DFT results

methylated amorphous SiO2 as a model for SiOCH, with 2.8 Si–CH3 nm⁻² and 1.4 OH nm⁻², reaction C3H9Si* + NH3 → C3H11NSi + H* at a full inhibitor layer of (dimethylamino)trimethylsilane (bound by SiMe3(NMe2) + H* → SiC3H9* + C2H7N; 0.7 per nm²), surface cell area 1.45 nm², p = 10 Pa
functional: transition-state theory on r2SCAN+rVV10
remark: this method missed its lab check on layers' densities and losses; one patch of a glass that a learned potential made; the slab may have a lower form
log₁₀ of the net reaction rate per surface site (s⁻¹) at 150 °C, side reactions ignored: -13.1
log₁₀ of the net reaction rate per surface site (s⁻¹) at 250 °C, side reactions ignored: -10.6
log₁₀ of the net reaction rate per surface site (s⁻¹) at 350 °C, side reactions ignored: -8.8
log₁₀ of the net reaction rate per surface site (s⁻¹) at 450 °C, side reactions ignored: -7.5

reaction SnH(OH)2(g) → SnH(OH)(g) + OH(g)
functional: B2GP-PLYP-D3(BJ)//ωB97X-D3(BJ)
remark: not checked against measurements
0 K bond dissociation energy: 2.33 eV

amorphous phase of In-Ga-Zn-O with 1:4:1 cation stoichiometry, Ga atom (bonded to 4 O; 2.80 Å from the defect) at interstitial H (charge -1; as a hydroxyl; nearest metals Ga at 2.4 Å, Zn at 2.5 Å, Zn at 2.5 Å, Ga at 2.8 Å and In at 3.0 Å)
functional: LAK on r2SCAN geometries
remark: such values missed their lab check; a learned potential made the glass; it may ionize in a larger cell; metals trap two of the electrons, and in HSE06 such forms are almost never as stable as charge +1
C_Q (e²qQ/h) of ⁷¹Ga: 19.1 MHz

atomic F adsorbed on fluorinated monoclinic HfO2(-111), with 18.3 F per nm², adsorbate surface density 0.76 × 10¹⁸ m⁻²
functional: r2SCAN+rVV10
remark: the surface is metastable, as it has a lower form; a bond of the surface opens
shortest adsorbate–surface F–Hf distance: 2.06 angstrom

amorphous In-Ga-Zn oxide (In:Ga:Zn = 2:1:1), In atom (bonded to 5 O; 3.72 Å from the defect) at an O vacancy holding one H (charge +1; as H on metal; the missing O was bonded to 2 Ga and 1 Zn; nearest metals Ga at 1.8 Å, Zn at 1.9 Å, Ga at 2.6 Å, Ga at 2.7 Å and Ga at 3.7 Å)
functional: r²SCAN
remark: not checked against measurements; a learned potential made the glass; without the cell's charged background, about 0.2 eV higher per unit of positive charge; with the core hole its sign may differ
initial-state ΔBE(In 1s) vs. the In mean in the defect-free film: -0.28 eV
initial-state chemical shift of the In 1s XPS binding energy from the same atom's defect-free value: 0.01 eV

δ-ZnCl2(100), reaction Zn(N2H4)* + N2H4(g) → Zn(N2H4)2* at a top Zn atom (originally bonded to 4 Cl), 1.82 nm² cell
functional: rev-vdW-DF2//r2SCAN+rVV10
remark: not checked against measurements
energy change on ligand uptake: -1.33 eV

wurtzite-type ZnO with magnesium substituted on 16.7% of the cation sites, (0001) growth plane, -2% biaxial strain, disorder represented by a single quasi-random Zn40Mg8O48 supercell
functional: GGA-PBEsol
remark: not checked against measurements
c-axis longitudinal acoustic velocity with piezoelectric stiffening: 6.95 km s⁻¹

Ir_1 on Cu(100)
functional: RPBE
remark: the same calculation in r2SCAN+rVV10 missed its lab check on metal adatoms
adsorption energy relative to the free atom (negative = bound): -4.302 eV